Calculated properties

| Formula | Space group | System | Theory | Remark | Result |
|---|---|---|---|---|---|
| orthorhombic HfZrV6Ge4 | Amm2, orthorhombic | - | PET-OMat-S (machine-learned potential) | - | polycrystalline shear modulus in the Voigt-Reuss-Hill approximation 62.20 GPa; E_VRH 164.7 GPa; isotropic Poisson ratio (VRH) 0.324; polycrystalline longitudinal sound velocity 5.568 km s⁻¹; transverse wave speed cT in a polycrystalline solid 2.842 km s⁻¹; Debye temperature from elastic wave velocities 379.8 K |
| triclinic In5SnBi2AsTe | P1, triclinic | - | MACE-MPA-0 (machine-learned potential) | - | polycrystalline shear modulus in the Voigt-Reuss-Hill approximation 11.62 GPa; E_VRH 31.33 GPa; isotropic Poisson ratio (VRH) 0.348; polycrystalline longitudinal sound velocity 2.891 km s⁻¹; transverse wave speed cT in a polycrystalline solid 1.394 km s⁻¹; Debye temperature from elastic wave velocities 140.7 K |
| hexagonal Ta4Nb3 | P6/mmm, hexagonal | with the lattice vectors of Ta4V3 | PET-MAD-S 1.6 (machine-learned potential) | - | polycrystalline shear modulus in the Voigt-Reuss-Hill approximation 88.72 GPa; E_VRH 236.1 GPa; C11 378.5 GPa; C12 171.7 GPa; C13 158.7 GPa; C33 355.6 GPa |
| monoclinic Sc3CuAu | P2/m, monoclinic | - | PET-OMat-S (machine-learned potential) | - | polycrystalline shear modulus in the Voigt-Reuss-Hill approximation 28.54 GPa; E_VRH 76.19 GPa; isotropic Poisson ratio (VRH) 0.335; polycrystalline longitudinal sound velocity 4.300 km s⁻¹; transverse wave speed cT in a polycrystalline solid 2.143 km s⁻¹; Debye temperature from elastic wave velocities 258.9 K |
| InGaAl4Bi4P2 | Cm | - | GGA-PBEsol | - | polycrystalline shear modulus in the Voigt-Reuss-Hill approximation 24.58 GPa; E_VRH 63.39 GPa; isotropic Poisson ratio (VRH) 0.289; polycrystalline longitudinal sound velocity 3.782 km s⁻¹; transverse wave speed cT in a polycrystalline solid 2.059 km s⁻¹; Debye temperature from elastic wave velocities 224.1 K |
| monoclinic PdAgCu3 | C2/c, monoclinic | - | MACE-MPA-0 (machine-learned potential) | - | polycrystalline shear modulus in the Voigt-Reuss-Hill approximation 39.17 GPa; E_VRH 106.4 GPa; isotropic Poisson ratio (VRH) 0.358; polycrystalline longitudinal sound velocity 4.287 km s⁻¹; transverse wave speed cT in a polycrystalline solid 2.016 km s⁻¹; Debye temperature from elastic wave velocities 280.6 K |
| YIn3N4 | Pm-3m | - | PET-OMAD-S (machine-learned potential) | - | polycrystalline shear modulus in the Voigt-Reuss-Hill approximation 100.2 GPa; E_VRH 248.3 GPa; C11 277.9 GPa; C12 98.98 GPa; C44 108.1 GPa; isotropic Poisson ratio (VRH) 0.239 |
| hexagonal Ti4GaAlN2 | P-6m2, hexagonal | - | PET-OMat-S (machine-learned potential) | - | polycrystalline shear modulus in the Voigt-Reuss-Hill approximation 104.6 GPa; E_VRH 253.4 GPa; C11 270.6 GPa; C12 70.76 GPa; C13 88.90 GPa; C33 276.7 GPa |
| orthorhombic aluminum monosulfide | Pnnm, orthorhombic | - | PET-OMat-S (machine-learned potential) | - | polycrystalline shear modulus in the Voigt-Reuss-Hill approximation 20.04 GPa; E_VRH 50.27 GPa; isotropic Poisson ratio (VRH) 0.254; polycrystalline longitudinal sound velocity 5.422 km s⁻¹; transverse wave speed cT in a polycrystalline solid 3.112 km s⁻¹; Debye temperature from elastic wave velocities 358.3 K |
| Co5Ru4Ni | P3m1 | - | MACE-MPA-0 (machine-learned potential) | - | polycrystalline shear modulus in the Voigt-Reuss-Hill approximation 116.5 GPa; E_VRH 296.7 GPa; C11 400.5 GPa; C12 153.2 GPa; C13 115.1 GPa; C33 401.0 GPa |
| Ge4SnSe2Te3 | R-3m | - | PET-OMat-S (machine-learned potential) | - | polycrystalline shear modulus in the Voigt-Reuss-Hill approximation 28.49 GPa; E_VRH 70.56 GPa; C11 81.94 GPa; C12 21.23 GPa; C13 32.96 GPa; C33 66.58 GPa |
| monoclinic Mg2Pb2P3As | C2, monoclinic | with the lattice vectors of Mg2Sn2P3As | GGA-PBEsol | - | polycrystalline shear modulus in the Voigt-Reuss-Hill approximation 19.39 GPa; E_VRH 52.76 GPa; isotropic Poisson ratio (VRH) 0.361; polycrystalline longitudinal sound velocity 4.158 km s⁻¹; transverse wave speed cT in a polycrystalline solid 1.942 km s⁻¹ |
| LaAsO4 | I41/amd | on the lattice of LaVO4 | MACE-MPA-0 (machine-learned potential) | - | polycrystalline shear modulus in the Voigt-Reuss-Hill approximation 35.73 GPa; E_VRH 95.98 GPa; C11 162.9 GPa; C12 36.44 GPa; C13 77.19 GPa; C33 253.8 GPa |
| Zr2FeN | P63/mmc | - | r²SCAN | doubtful | polycrystalline shear modulus in the Voigt-Reuss-Hill approximation 78.65 GPa; E_VRH 198.1 GPa; C11 256.6 GPa; C12 96.03 GPa; C13 76.94 GPa; C33 227.1 GPa |
| CsIn4I5 | R-3m | - | PET-OMat-S (machine-learned potential) | - | polycrystalline shear modulus in the Voigt-Reuss-Hill approximation 5.09 GPa; E_VRH 13.40 GPa; C11 19.44 GPa; C12 7.66 GPa; C13 10.28 GPa; C33 14.69 GPa |
| orthorhombic AgCu4NiSn2 | Pmm2, orthorhombic | - | MACE-MPA-0 (machine-learned potential) | - | polycrystalline shear modulus in the Voigt-Reuss-Hill approximation 31.77 GPa; E_VRH 86.20 GPa; isotropic Poisson ratio (VRH) 0.356; polycrystalline longitudinal sound velocity 3.954 km s⁻¹; transverse wave speed cT in a polycrystalline solid 1.867 km s⁻¹; Debye temperature from elastic wave velocities 253.7 K |
| trigonal Cd3Hg3SSe5 | P3m1, trigonal | - | PET-OMat-S+D3(BJ) (machine-learned potential) | - | polycrystalline shear modulus in the Voigt-Reuss-Hill approximation 13.54 GPa; E_VRH 37.22 GPa; C11 67.06 GPa; C12 42.40 GPa; C13 36.07 GPa; C33 80.83 GPa |
| Rb2AgCl | Cmcm | - | GGA-PBEsol | - | polycrystalline shear modulus in the Voigt-Reuss-Hill approximation 6.64 GPa; E_VRH 16.82 GPa; isotropic Poisson ratio (VRH) 0.267; polycrystalline longitudinal sound velocity 2.449 km s⁻¹; transverse wave speed cT in a polycrystalline solid 1.380 km s⁻¹; Debye temperature from elastic wave velocities 136.6 K |
| In4GaAs4P | R3m | - | PET-OMAD-S (machine-learned potential) | - | polycrystalline shear modulus in the Voigt-Reuss-Hill approximation 26.37 GPa; E_VRH 68.46 GPa; C11 95.78 GPa; C12 37.48 GPa; C13 33.59 GPa; C33 108.3 GPa |
| RbLiH2Br2Cl2 | P1 | - | PET-MAD-S 1.6 (machine-learned potential) | - | polycrystalline shear modulus in the Voigt-Reuss-Hill approximation 6.30 GPa; E_VRH 16.11 GPa; frequency of the highest optical mode at Γ in the computed cell 1485 cm⁻¹; total energy with respect to the C2 configuration with 67% unlike-atom pairs 2.015 meV atom⁻¹; isotropic Poisson ratio (VRH) 0.278; polycrystalline longitudinal sound velocity 2.785 km s⁻¹ |
| cubic Sr2NiO4 | Fd-3m, cubic | - | SevenNet-l3i5 (machine-learned potential) | - | polycrystalline shear modulus in the Voigt-Reuss-Hill approximation 29.26 GPa; E_VRH 79.36 GPa; C11 143.7 GPa; C12 65.99 GPa; C44 24.17 GPa; isotropic Poisson ratio (VRH) 0.356 |
| Cd2Zn3STe4 | R3m | - | Stillinger-Weber (force field) | - | polycrystalline shear modulus in the Voigt-Reuss-Hill approximation 21.23 GPa; E_VRH 56.09 GPa; C11 78.63 GPa; C12 38.04 GPa; C13 36.49 GPa; C33 91.98 GPa |
| tetragonal Y2ZnIn | P4/mmm, tetragonal | - | PET-MAD-S 1.6 (machine-learned potential) | - | polycrystalline shear modulus in the Voigt-Reuss-Hill approximation 28.50 GPa; E_VRH 73.40 GPa; C11 87.67 GPa; C12 43.03 GPa; C13 47.17 GPa; C33 70.70 GPa |
| trigonal MgRh2Zn3Si2 | P3m1, trigonal | - | PET-OMat-S (machine-learned potential) | - | polycrystalline shear modulus in the Voigt-Reuss-Hill approximation 63.71 GPa; E_VRH 161.5 GPa; C11 235.7 GPa; C12 109.5 GPa; C13 50.72 GPa; C33 175.7 GPa |